With HSE06, we obtain for the (110) orthorhombic Cd2ZnTe2Se surface (space group Cmc21, no. 36) (top layer ZnSe, then CdTe, from the bulk band edges) an E_vac − E_VBM of 5.8 eV.
Calculations on the (101) tetragonal Ba3GeO surface (space group I4/mcm, no. 140) (top layer a half-occupied layer of BaGe, then Ba, from the bulk band edges) with HSE06 yield an E_vac − E_VBM of 2.0 eV.
Calculations on the (10-12) hexagonal Sr2CuAgAs2 surface (space group P-6m2, no. 187) (top layer CuAs, then 2 Sr, from the bulk band edges) with HSE06 yield an E_vac − E_VBM of 3.1 eV.
Calculations on the (001) tetragonal Sr3Al2O6 surface (space group I4/mmm, no. 139) (top layer O, then Sr, from the bulk band edges) with HSE06 yield an E_vac − E_VBM of 4.4 eV.
Calculations on the (100) surface of Tl2AlF5 (space group Cmcm) (ending in half a plane of Tl over F, from the bulk band edges) with r²SCAN yield an E_vac − E_VBM of 6.3 eV.
With HSE06, we obtain for the (10-1) surface of KHTeOF4 (space group P21) (ending in 2 F over Te, from the bulk band edges) an E_vac − E_VBM of 8.1 eV.
With HSE06, we obtain for the (031) orthorhombic SrFe2OS2 surface (space group Pmmn, no. 59) (top layer a half-occupied layer of O, then 2 S, from the bulk band edges) an E_vac − E_VBM of 6.0 eV.
Calculations on the (100) surface of K2RuCl6 (space group C2/m) (ending in Cl over K, from the bulk band edges) with r2SCAN+rVV10 yield an E_vac − E_VBM of 5.8 eV.
With r²SCAN, we obtain for the (01-12) rhombohedral Ba4HfO6 surface (space group R-3c, no. 167) (top layer O, then Ba and HfO, from the bulk band edges) an E_vac − E_VBM of 4.6 eV.
With HSE06, we obtain for the (11-2) monoclinic KCrV2O7 surface (space group P2/c, no. 13) (top layer a half-occupied layer of O, then a half-occupied layer of O and O, from the bulk band edges) an E_vac − E_VBM of 7.7 eV.
Calculations on the (110) tetragonal LaMnSbO surface (space group P4/nmm, no. 129) (top layer a half-occupied layer of MnO, then LaSb, from the bulk band edges) with HSE06 yield an E_vac − E_VBM of 4.1 eV.
Calculations on the (011) monoclinic Sr2InIrO6 surface (space group P21/c, no. 14) (top layer 2 In, then O, from the bulk band edges) with r²SCAN yield an E_vac − E_VBM of 4.8 eV.
With HSE06, we obtain for the (100) surface of MnSiO3 (space group P21/c) (ending in half a plane of Mn over 2 O, from the bulk band edges) an E_vac − E_VBM of 4.5 eV.
With r2SCAN+U, we obtain for the (100) cubic Ba2FeTaO6 surface (space group Fm-3m, no. 225) (top layer Ba2O2, then FeTaO4, from the bulk band edges) an E_vac − E_VBM of 3.6 eV.
With HSE06, we obtain for the (110) surface of InAlN2 (space group Pna21) (ending in In over N, from the bulk band edges) an E_vac − E_VBM of 6.2 eV.
Calculations on the (001) triclinic C12H12CdN12 surface (space group P-1, no. 2) (top layer N, then C (out of CH) and C, from the bulk band edges) with r2SCAN+rVV10 yield an E_vac − E_VBM of 7.5 eV.
With r2SCAN+rVV10, we obtain for the (011) β-ReCl4 surface (space group P2/c, no. 13) (top layer Cl, then Cl, Cl and Cl, from the bulk band edges) an E_vac − E_VBM of 6.8 eV.
With r2SCAN+U, we obtain for the (110) triclinic Na4CoO4 surface (space group P-1, no. 2) (top layer Na, then O, from the bulk band edges) an E_vac − E_VBM of 4.2 eV.
With r²SCAN, we obtain for the (10-10) trigonal Sr3Al3Ge2SbO14 surface (space group P321, no. 150) (top layer O, then Sr, from the bulk band edges) an E_vac − E_VBM of 7.5 eV.
Calculations on the (011) triclinic Na2Cr2O7 surface (space group P-1, no. 2) (top layer a half-occupied layer of O, then O, Cr, a half-occupied layer of O and Na2CrO3, from the bulk band edges) with HSE06 yield an E_vac − E_VBM of 9.0 eV.
Calculations on the (210) cubic ordered Hg0.25Cd0.75Te surface (space group P-43m, no. 215) (top layer a half-occupied layer of Cd, then a half-occupied layer of Te, Cd (out of HgCd) and 2 Te, from the bulk band edges) with r2SCAN+rVV10 yield an E_vac − E_VBM of 5.2 eV.
With HSE06, we obtain for the (001) orthorhombic Ag2Ti2P2S11 surface (space group Pnma, no. 62) (top layer 2 S, then 2 Ag, from the bulk band edges) an E_vac − E_VBM of 6.2 eV.
With r2SCAN+rVV10, we obtain for the (011) triclinic C9H9ClCuN5 surface (space group P-1, no. 2) (top layer H, then a half-occupied layer of H and C, from the bulk band edges) an E_vac − E_VBM of 5.6 eV.
With HSE06, we obtain for the (102) surface of Cd3BeTe4 (space group I-42m) (ending in Te over Cd3BeTe2, from the bulk band edges) an E_vac − E_VBM of 5.7 eV.